Compound	Method	Remark	Result
crystalline Ni3Pt on amorphous ZrO2 with 7 O/nm² between them	DFT-r2SCAN	a learned potential made the glass	Φ_m,vac (separated metal slab) 6.133 eV; unrelaxed work of adhesion 2.303 J/m2
SiO₂(110) [I4̄2d]/Sb₂Te₃(0001) interface	r²SCAN+rVV10	-	ideal work of separation (W_sep) 0.06 J/m2; smallest cross-interface atomic separation 1.99 angstrom; interface dipole 0.46 eV
Ta₂Ni(211) deposited on ε-GaSe(0001)	r²SCAN+rVV10 with HSE06 band edges	this method failed a lab check: a barrier's change between two metals on one substrate	n-type Schottky barrier 1.14 eV; p-type Schottky barrier 0.64 eV
TiSi₂(001) [Fddd]/BaCu₂O₂(001) interface	r²SCAN+rVV10	this method failed a lab check: work of separation	ideal work of separation (W_sep) 1.92 J/m2